Calculated properties

r2SCAN run on monoclinic ZrO2 in P21/c, Au on Zr's site, net spin 1 μB at charge -2 and 0 μB at charge -3, in a metastable form at charge -2 (remark: it has rearranged away from the named sites) finished: ΔQ in the one-dimensional configuration coordinate diagram (-2/-3) = 16.59 amu^½ Å, largest shift in atomic position between the relaxed -2 and -3 charge states = 1.10 angstrom
RPBE//rev-vdW-DF2 run on reaction Rh(acac)(cod)* → Rh(acac)* + cod* on Rh(211) precovered with 7.9 O per nm², 1.78 nm² cell, acac: acetylacetonate, cod: 1,5-cyclooctadiene (remark: the surface itself rearranges; the clean surface was searched harder than the layer; DFT didn't follow the whole path; it binds differently on the clean surface) finished: transition-state destabilisation relative to the clean surface, both energies referenced to the gas (positive = less stable) = 1.69 eV
r2SCAN run on amorphous In-Ga-Zn oxide (In:Ga:Zn = 2:3:1), Ga atom (bonded to 5 O; 3.40 Å from the defect) at an O vacancy (charge +2; the missing O was bonded to 2 In, 1 Ga and 1 Zn; nearest metals In at 2.3 Å, Zn at 2.3 Å, In at 2.9 Å, Ga at 2.9 Å and Ga at 3.4 Å) (remark: not checked against measurements; a learned potential made the glass; without the cell's charged background, about 0.2 eV higher per unit of positive charge; with the core hole its sign may differ) finished: initial-state gallium 1s core-electron binding energy minus its mean value in the film without defects = -0.26 eV, Ga 1s binding energy shift without final-state effects, relative to the same atom in the absence of the defect = 0.36 eV
optB88-vdW//rev-vdW-DF2 run on Ni(tmeda)Cl2 adsorbed on Ni/Si-terminated NiSi(111) precovered with 3.9 I per nm², 1.54 nm² cell, tmeda: tetramethylethylenediamine (remark: the same calculation in rev-vdW-DF2 missed its lab check on clean surfaces) finished: binding energy to the surface (negative if bound) = -1.81 eV
HSE06 run on rutile SnO2, complex formed by Sn-site Al and Sn-site Zn, in its lowest form at each charge (remark: the pair may not be bound; the supercell may bias an open shell's anisotropy; not checked against measurements) finished: Fermi level above E_V at which the stable charge state changes between -2 and -3, for a hydrostatic volume change of -1.5% = 2.168 eV, Fermi level above E_V at which the stable charge state changes between -2 and -3, for a hydrostatic volume change of +1.5% = 2.124 eV, (-2/-3) charge transition level above the VBM at -2% biaxial strain in the (001) plane = 2.166 eV, (-2/-3) charge transition level above the VBM at +2% biaxial strain in the (001) plane = 2.104 eV, thermodynamic transition level (-2/-3) relative to the valence band maximum, uniaxial stress along [100] giving -1% strain, energetically preferred orientation = 2.153 eV, thermodynamic transition level (-2/-3) relative to the valence band maximum, uniaxial stress along [100] giving +1% strain, energetically preferred orientation = 2.147 eV
r2SCAN run on Zr substituting for Ni at the Σ5 (310)[001] symmetric tilt grain boundary in CsCl-type NiAl, one Zr atom per 0.52 nm² of boundary, pulled along its normal at 0 K with the lateral lattice held, 112-site bicrystal 5.7 Å across at its narrowest with boundaries 13 Å apart finished: mean lateral stress at the highest normal stress, tension positive = 13.3 GPa, in-plane shear stress on the boundary at peak normal stress = 0.0 GPa
r2SCAN+rVV10 run on bare NiO(100), etch step *Ni + *OH + HF(g) → *Ni-F + H2O(g) (HF turning OH into H2O; once the site has reacted with 1 HF), 1.38 nm² cell (remark: no Hubbard U) finished: zero-point correction to the adsorption energy before reaction = 0.08 eV, zero-point contribution to the reaction energy with reactants and products both at infinite separation = 0.05 eV
r2SCAN run on non-crystalline In-Zn oxide of metal composition In:Zn = 2:1, In atom (bonded to 6 O; 2.99 Å from the defect) at interstitial H (charge +1; as a hydroxyl; nearest metals In at 2.6 Å, In at 2.7 Å, In at 2.8 Å, In at 2.9 Å and In at 3.0 Å) (remark: not checked against measurements; a learned potential made the glass; without the cell's charged background, about 0.2 eV higher per unit of positive charge; with the core hole its sign may differ) finished: initial-state indium 1s core-electron binding energy minus its mean value in the film without defects = -0.14 eV, In 1s binding energy shift without final-state effects, relative to the same atom in the absence of the defect = 0.22 eV
HSE06-D3(BJ)//r2SCAN+rVV10 run on Si(100)-(2×1) passivated with one F per dimer atom (two per dimer), etch step (*Si)SnF3 + F(g) → *Si• + SnF4(g) (F• breaking the last Sn-Si back bond, from the Sn side; once the site has reacted with 2 F2; Sn in place of the reacting Si atom), 1.18 nm² cell (remark: not checked against measurements) finished: energy change of reaction, separated reactants to products after desorption = -2.05 eV
r2SCAN run on Si dangling bond (backed by three C) with added NH2 near the interface of nitrided SiO2 on the polar faces of 4H-SiC, 0.7 Å into the 4H-SiC from interface 1, the Si face, (0001), of 4H-SiC against nitrided SiO2 (remark: one site in one model; one charge is only metastable; a lower structure may be missing; the passivant also bonds to other atoms; its rebonding leaves an atom further out short of a bond; its depth differs with its charge; the same calculation in HSE06 missed its lab check) finished: E(+2/0) − E_V in terms of the 4H-SiC valence band edge = -0.90 eV
r2SCAN run on amorphous In-Zn oxide (In:Zn = 5:1), O atom (bonded to 3 In; to 4 In without the defect; 2.87 Å from the defect) at interstitial H (charge -1; as H on metal; nearest metals In at 1.9 Å, In at 1.9 Å, In at 3.2 Å, In at 3.2 Å and In at 3.5 Å) (remark: not checked against measurements; a learned potential made the glass; usually not the lowest form at this charge; includes a lasting rearrangement of the glass; without the cell's charged background, about 0.2 eV higher per unit of positive charge; with the core hole its sign may differ) finished: initial-state oxygen 1s core-electron binding energy minus its mean value in the film without defects = -0.15 eV, O 1s binding energy shift without final-state effects, relative to the same atom in the absence of the defect = -0.33 eV
r2SCAN run on monoclinic HfO2, complex formed by O-site C and Hf-site Sn, on the O site with 3 Hf neighbours at a mean 2.08 Å, net spin 1 μB at charge +3 and 0 μB at charge +2 (remark: it has rearranged away from the named sites; one charge is never the lowest (negative U); the host also self-traps holes; such barriers missed their lab check, and real ones can be far lower) finished: classical h⁺ capture barrier (CCD curve crossing, q_initial = +2) = 0.04 eV, Marcus barrier for hole capture in charge state +2 = 0.01 eV
r2SCAN ΔSCF run on amorphous InGaZnO4 (cooled at 3 K/ps), O atom (neighbours Ga at 1.77 Å (which has 3 O), Ga at 1.83 Å (4 O), Zn at 2.08 Å (5 O); 3.12 Å from the defect) at an O vacancy (charge +2; the missing O was bonded to 1 In, 1 Ga and 1 Zn; nearest metals In at 2.1 Å, Ga at 2.4 Å, Zn at 2.7 Å, Ga at 3.6 Å and Ga at 3.7 Å) (remark: not checked against measurements; a learned potential made the glass; includes a lasting rearrangement of the glass; without the cell's charged background, about 0.2 eV higher per unit of positive charge) finished: O 1s XPS binding energy shift vs. the mean over O atoms in the defect-free film = 1.22 eV
r2SCAN run on amorphous oxide with a metal composition of In:Ga:Zn = 2:1:2, O atom (bonded to 2 Ga and 1 Zn; 2.66 Å from the defect) at an O vacancy with one H 2.2 Å away (charge -1; as H on metal; the missing O was bonded to 2 In and 1 Zn; the metals nearest to the vacant site are Zn at 1.7 Å, In at 2.0 Å, In at 2.4 Å, Zn at 2.9 Å and Ga at 3.5 Å) (remark: such values missed their lab check; a learned potential made the glass; metals trap two of the electrons, and in HSE06 such forms are almost never as stable as charge +1) finished: ¹⁷O quadrupole coupling constant (C_Q) = 5.99 MHz, electric-field-gradient (EFG) asymmetry η = 0.61
HSE06 run on 4H-SiC, complex formed by C-site P and a C interstitial, on the quasi-cubic site of C, net spin 0 μB at charge +3 and 1 μB at charge +2, in a metastable form at charge +3 (remark: it has rearranged away from the named sites; the pair isn't bound at some charges; such energies were too low in their lab check) finished: vertical emission energy for radiative electron capture at charge state +3 = 2.00 eV, vertical absorption energy for exciting a valence band electron to the defect at charge +3 = 1.14 eV
r2SCAN run on amorphous oxide with a metal composition of In:Ga:Zn = 3:2:1, Zn atom (bonded to 4 O; 3.69 Å from the defect) at interstitial H (charge -1; as a hydroxyl; nearest metals Ga at 2.3 Å, In at 2.5 Å, Ga at 2.5 Å, In at 2.6 Å and In at 2.9 Å) (remark: not checked against measurements; a learned potential made the glass; metals trap two of the electrons, and in HSE06 such forms are almost never as stable as charge +1; includes a lasting rearrangement of the glass; without the cell's charged background, about 0.2 eV higher per unit of positive charge; with the core hole its sign may differ) finished: initial-state zinc 1s core-electron binding energy minus its mean value in the film without defects = 0.13 eV, Zn 1s binding energy shift without final-state effects, relative to the same atom in the absence of the defect = 0.11 eV